- pristine TiN (100) facet, O atom (bonded to H and C, and to Ti of the surface) of intact adsorbed CF3COOH, θ = 0.86 nm⁻²: PBEsol ΔSCF on r2SCAN+rVV10 geometries (remark: its lab check passed, but had no case like this; at best metastable, as a reacted form is lower) binding energy of the O 1s photoemission line (zero at the Fermi level, calibrated using one measured line) 533.61 eV
- pristine InP (110) facet, O atom (bonded to C, and to In of the surface) of intact adsorbed acetic acid, θ = 0.68 nm⁻²: PBEsol ΔSCF on r2SCAN+rVV10 geometries (remark: its lab check passed, but had no case like this; less sure, as electrons probably drifted into a level that the hole pulls down) O 1s binding energy (referenced to the vacuum level of the adsorbate-free surface, calibrated to one measured line) 537.56 eV
- Mo(110), with half a layer of O in threefold hollows (2×1), surface O atom (bonded to 2 Mo, and to B of the adsorbate; 0.6 Å above the adsorbate-free surface's top heavy atom) beside reacted BCl3 (split into BCl2 (on Mo and O) and Cl (on Mo)), coverage 0.89 per nm²: PBEsol ΔSCF on r2SCAN+rVV10 geometries (remark: its lab check passed, but had no case like this; other products may be lower) binding energy of the O 1s photoemission line (zero at the Fermi level, calibrated using one measured line) 531.74 eV
- dried amorphous SiO2, with strained, exposed Si and 1.4 free OH per nm², surface O atom (bonded to 3 Si; 3.7 Å below the adsorbate-free surface's top heavy atom) beside intact adsorbed TaCl5, coverage 0.69 per nm²: PBEsol ΔSCF on r2SCAN+rVV10 geometries (remark: its lab check passed, but had no case like this; one small patch, and a learned potential made the glass; the surface is metastable, as it has a lower form; at best metastable, as a reacted form is lower; a bond of the surface opens) O 1s binding energy (referenced to the vacuum level of the adsorbate-free surface, calibrated to one measured line) 539.46 eV, ΔEB(O 1s) relative to the substrate line 1.28 eV
- bare α-Al2O3(0001), surface O atom (bonded to 3 Al, and to Si of the adsorbate; level with the adsorbate-free surface's top heavy atom) beside reacted SiH3Cl (split into SiH3 (on O) and Cl (on Al)), coverage 0.73 per nm²: HSE06 ΔSCF on r2SCAN+rVV10 geometries (remark: its lab check passed, but had no case like this; other products may be lower) O 1s binding energy (referenced to the vacuum level of the adsorbate-free surface, calibrated to one measured line) 537.16 eV, ΔEB(O 1s) relative to the substrate line 1.93 eV
- pristine Rh(111), O atom (bonded to C, and to Rh of the surface) of intact adsorbed acetic acid, θ = 1.01 nm⁻²: PBEsol ΔSCF on r2SCAN+rVV10 geometries binding energy of the O 1s photoemission line (zero at the Fermi level, calibrated using one measured line) 532.13 eV
- HfO₂(1̄11) (monoclinic, hydroxylated, 2.3 terminal OH nm⁻² + 2.3 bridging OH nm⁻²), O atom (bonded to S, and to Hf of the surface; one of 2 alike) of intact adsorbed MeSO3H, θ = 0.76 nm⁻²: PBEsol ΔSCF on r2SCAN+rVV10 geometries (remark: its lab check passed, but had no case like this; at best metastable, as a reacted form is lower) O 1s binding energy (referenced to the vacuum level of the adsorbate-free surface, calibrated to one measured line) 538.39 eV, ΔEB(O 1s) relative to the substrate line 3.05 eV
- pristine Ru(0001), O atom (in C8H10O2Ru; bonded to C, and to Ru of the surface; one of 2 alike) of the adsorbed product of the step Ru(dmbd)(CO)3 → Ru(dmbd)(CO)2* + CO* (dmbd = 2,3-dimethylbutadiene), θ = 0.99 nm⁻²: RPBE ΔSCF on r2SCAN+rVV10 geometries (remark: its lab check passed, but had no case like this; the product may have lower forms) binding energy of the O 1s photoemission line (zero at the Fermi level, calibrated using one measured line) 530.71 eV
- bare anatase TiO2(101), surface O atom (bonded to 2 Ti, and to Hf of the adsorbate; level with the adsorbate-free surface's top heavy atom; one of 2 alike) beside the adsorbed product of the step HfCl4 → HfCl3* + Cl*, coverage 0.86 per nm²: r2SCAN ΔSCF on r2SCAN+rVV10 geometries (remark: its lab check passed, but had no case like this; the product may have lower forms) O 1s binding energy (referenced to the vacuum level of the adsorbate-free surface, calibrated to one measured line) 535.80 eV, ΔEB(O 1s) relative to the substrate line 0.21 eV, initial-state contribution to the O 1s core-level shift relative to the substrate peak -0.04 eV, core-hole screening contribution to the O 1s BE shift relative to the substrate signal 0.25 eV
- pristine RuAl (110) facet, O atom (bonded to C, and to Ru of the surface; one of 2 alike) of intact adsorbed CO2, θ = 1.00 nm⁻²: RPBE ΔSCF on r2SCAN+rVV10 geometries (remark: its lab check passed, but had no case like this) binding energy of the O 1s photoemission line (zero at the Fermi level, calibrated using one measured line) 530.75 eV
- bare (010) surface of NiSi (space group Pnma, b < a and b < c), O atom (bonded to N, and to Si of the surface) of intact adsorbed NO, θ = 0.89 nm⁻²: RPBE ΔSCF on r2SCAN+rVV10 geometries (remark: its lab check passed, but had no case like this; the thin slab distorts; the surface is metastable, as it has a lower form; at best metastable, as a reacted form is lower) binding energy of the O 1s photoemission line (zero at the Fermi level, calibrated using one measured line) 531.08 eV
- hydroxylated monoclinic ZrO2(001), with 7.5 bridging OH per nm², surface O atom (bonded to 4 Zr; 2.6 Å below the surface's top heavy atom; one of 8 alike): PBEsol ΔSCF on r2SCAN+rVV10 geometries (remark: its lab check passed, but had no case like this) O 1s core-electron binding energy (CEBE) relative to vacuum after calibration to a single measured line 535.54 eV, ΔEB(O 1s) relative to the substrate line 0.41 eV
- pristine GaAs (110) facet, O atom (bonded to H and C, and to Ga of the surface) of intact adsorbed EtOH, θ = 0.74 nm⁻²: PBEsol ΔSCF on r2SCAN+rVV10 geometries (remark: its lab check passed, but had no case like this) O 1s binding energy (referenced to the vacuum level of the adsorbate-free surface, calibrated to one measured line) 538.36 eV
- amorphous InGaZnO₄ bearing 6.9 OH groups per square nanometer, surface O atom (bonded to H and Zn, and to Al of the adsorbate; 1.5 Å below the adsorbate-free surface's top heavy atom) beside reacted AlEt3 (split into C4H10Al (on O) and C2H5 (on Ga)), θ = 0.86 nm⁻²: HSE06 ΔSCF on r2SCAN+rVV10 geometries (remark: its lab check passed, but had no case like this; one small patch, and a learned potential made the glass; the surface is metastable, as it has a lower form; other products may be lower) O 1s binding energy (referenced to the vacuum level of the adsorbate-free surface, calibrated to one measured line) 536.73 eV, ΔEB(O 1s) relative to the substrate line 2.19 eV
- TiN(001)–amorphous ZrO₂–TiN(001) junction with O added at an areal density of 5.2 nm⁻², O atom (bonded to 3 Zr at 2.02 to 2.16 Å; 3.9 Å into the amorphous ZrO2 from the electrode's outer plane) in a stack: PBEsol ΔSCF on r2SCAN geometries (remark: atoms' shifts narrowly missed their lab check; one small model of the interface; the oxide's binding energies are probably too high) oxygen 1s photoelectron binding energy Eb below the Fermi level, calibrated to one experimental reference line 530.06 eV
- pristine W(110), O atom (bonded to C, and to W of the surface) of intact adsorbed CO, θ = 0.88 nm⁻²: RPBE ΔSCF on r2SCAN+rVV10 geometries (remark: its lab check passed, but had no case like this) binding energy of the O 1s photoemission line (zero at the Fermi level, calibrated using one measured line) 531.01 eV
- TaC(001)/monoclinic HfO₂(001)/TaC(001), O atom (bonded to 3 Hf at 2.06 to 2.14 Å; 5.4 Å into the monoclinic HfO2(001) from the electrode's outer plane) in a stack: PBEsol ΔSCF on r2SCAN geometries (remark: atoms' shifts narrowly missed their lab check; one small model of the interface; the oxide's binding energies are probably too high) oxygen 1s photoelectron binding energy Eb below the Fermi level, calibrated to one experimental reference line 531.29 eV
- gaseous sulfur dioxide (SO2), O atom (bonded to S; one of 2 alike), free molecule: r2SCAN ΔSCF on r2SCAN+rVV10 geometries O 1s core-electron binding energy (CEBE) relative to vacuum after calibration to a single measured line 539.87 eV, O 1s CLS relative to O coordinated to 2 H in an isolated H₂O molecule -0.03 eV, O 1s CLS in the initial-state approximation, relative to O bonded to 2 H in an isolated H₂O molecule 1.59 eV, final-state effect on the O 1s core-electron binding energy shift from O bonded to 2 H in gaseous H₂O -1.62 eV
- gaseous formic acid (HCOOH), O atom (bonded to H and C), free molecule: RPBE ΔSCF on r2SCAN+rVV10 geometries O 1s core-electron binding energy (CEBE) relative to vacuum after calibration to a single measured line 540.65 eV, O 1s CLS relative to O coordinated to 2 H in an isolated H₂O molecule 0.75 eV
- pristine Cu(111), O atom (bonded to 3 Cu of the surface) of the adsorbed product of the step RuO4 → RuO3* + O*, θ = 1.14 nm⁻²: r2SCAN ΔSCF on r2SCAN+rVV10 geometries (remark: its lab check passed, but had no case like this; the product may have lower forms) binding energy of the O 1s photoemission line (zero at the Fermi level, calibrated using one measured line) 528.68 eV
- hydroxylated tetragonal SrTiO3(001), SrO-ended, with 3.3 OH that bridge two Sr and 3.3 lattice OH per nm², surface O atom (bonded to Ti and 4 Sr; 1.6 Å below the surface's top heavy atom; one of 4 alike): PBEsol ΔSCF on r2SCAN+rVV10 geometries (remark: its lab check passed, but had no case like this; the real surface's full reconstruction is left out; the surface is metastable, as it has a lower form) O 1s core-electron binding energy (CEBE) relative to vacuum after calibration to a single measured line 532.44 eV, ΔEB(O 1s) relative to the substrate line -0.27 eV
- MIM structure with a monoclinic HfO₂(010) dielectric, TiN(001) electrodes and 7.5 × 10¹⁴ cm⁻² of excess O, O atom (bonded to 1 Ti at 1.78 Å and 1 Hf at 1.96 Å with an angle of 127°; 1.6 Å into the monoclinic HfO2(010) from the electrode's outer plane) in a stack: PBEsol ΔSCF on r2SCAN geometries (remark: atoms' shifts narrowly missed their lab check; one small model of the interface; the oxide's binding energies are probably too high) oxygen 1s photoelectron binding energy Eb below the Fermi level, calibrated to one experimental reference line 529.54 eV
- Ir(111), with a quarter layer of O in fcc hollows (2×2), O atom (in C5MoO5; bonded to C; O-C 1.15 Å; one of 2 alike) of reacted Mo(CO)6 (split into C5MoO5 (on Ir and O) and CO (on Ir)), coverage 0.98 per nm²: r2SCAN ΔSCF on r2SCAN+rVV10 geometries (remark: its lab check passed, but had no case like this; other products may be lower) binding energy of the O 1s photoemission line (zero at the Fermi level, calibrated using one measured line) 531.79 eV